Simulation summary

We ran HSE06 hybrid DFT on the (11-20) surface of Ra2AsI [R-3m] (7.4 Å film) and found that its specific surface energy is 0.51 J m⁻².

We ran r2SCAN+SOC on the (101) surface of Ta5W4Zn [P4/mmm] (9.5 Å film) and found that its average DOS within approximately ±0.2 eV of the Fermi level is 0.638 states/eV per atom.

We ran HSE06 hybrid DFT on a phosphorus-for-sulfur substitution (P_S) (next to 3 Cd and 1 Zn) in Cd2 Hg1 S4 Zn1 [Pm, no. 6] (dopant: P, 12.5%) and found that its computed largest spacing between adjacent energy levels near the Fermi level is 1.344 eV and its computed energy gap between occupied and unoccupied states is 0.000 eV.

We ran r2SCAN meta-GGA on Co5 Sb5 Ta4 [I-4, no. 82] and found that its lattice parameter along the a axis is 9.261 Å and its lattice constant c is 5.913 Å.

When Gd3 In1 O6 [Cmc2_1, no. 36] is calculated with DD-PBE0, the computed largest spacing between adjacent energy levels near the Fermi level is 4.157 eV, the computed energy gap between occupied and unoccupied states is 4.157 eV and the maximum local spin moment is 6.929 Bohr magnetons.

When a selenium-for-sulfur substitution (Se_S) (3-fold site) in F2 Li1 Mn3 S4 [P-3m1, no. 164] (substituted fraction x = 1/12) is calculated with HSE06 hybrid DFT (remark: doubtful: it includes the strain energy of another functional's geometry), the ΔE_sub is 0.11 eV.

When a (100) slab of Cu1 Ni1 [Pnma, no. 62] (film thickness 10.5 Å) is calculated with vdW-DF2, the average DOS within approximately ±0.2 eV of the Fermi level is 1.157 states/eV per atom and the maximum local spin moment is 0.419 Bohr magnetons.

We ran DFT (PBEsol) on a neutral Al-on-Y antisite in Y3AlO [Pm-3m] (40-atom cell) and found that its average DOS within approximately ±0.4 eV of the Fermi level is 0.546 states/eV per atom.

When a (11-20) slab of C2 In1 Sn1 Ti4 [P-6m2, no. 187] (film thickness 6.2 Å) is calculated with r2SCAN meta-GGA, the average DOS within approximately ±0.2 eV of the Fermi level is 0.745 states/eV per atom.

When Zr2Ta6Rh [Immm] is calculated with DFT (PBEsol), the volume is 17.9 Å³/atom.

We ran r2SCAN meta-GGA on SnSi5N8 [Pm] and found that its volume is 11.3 Å³/atom.

When a (11-20) slab of Br6 Ge1 Rb1 Sc1 [P312, no. 149] (film thickness 10.5 Å) is calculated with sX-LDA, the computed smallest valence-to-conduction band gap at the same k-point is 3.604 eV.